MoCr₂Pt₉ (P4/mmm) by r²SCAN -> minimum Cr–Pt interatomic distance 2.73 Å, minimum Mo–Pt interatomic distance 2.75 Å, shortest Pt–Pt distance 2.75 Å